Simulation summary

Compound  Space group  System  Method  Remark  Result
ordered Sn₀.₂₅Ge₀.₇₅  P6₃mc, #186  neutral Ge-on-Sn antisite defect, 32-atom cell  DFT-PBE  -  average DOS within approximately ±0.4 eV of the Fermi level 0.098 states/eV per atom
scandium indium aluminum oxide Sc₂InAlO₆  R3, #146  Ti replacing Al, 1 in 4  DFT-PBE  -  net spin magnetization integrated over the cell 0.926 μB; largest local spin magnetic moment μ_spin 0.755 μB
manganese monophosphide (100)  Pnma, #62  10.3 Å film  DFT (LDA)  doubtful: it includes the strain energy of another functional's geometry  specific surface energy 3.12 J/m²
ordered In₀.₅Ga₀.₅S  R3m, #160  -  DFT (LDA)  -  mean atomic volume 22.7 Å³ per atom
BiSbSeTe₂  C2/m, #12  free-standing 2D crystal, 2 layers  HSE06@PBE  -  calculated E_gap 0.84 eV
Mn-Sn compound Mn₃Sn  P6₃/mmc, #194  (0001) surface plane, 4.3 Å film  CHGNet 0.3.0 (machine-learned potential)  -  specific surface energy 1.20 J/m²
niobium gallium carbide MAX phase  P6₃/mmc, #194  B replacing C, 1 in 8  WC  doubtful: it includes the strain energy of another functional's geometry  substitution energy E_sub 0.29 eV
ordered In₀.₆₂₅Ga₀.₃₇₅N  P-4, #81  neutral In monovacancy (site 4 of 4), 32-atom cell  DFT-PBE  -  average outward movement of the atoms coordinating the defect site 0.169 angstrom; maximum host-atom displacement 0.171 angstrom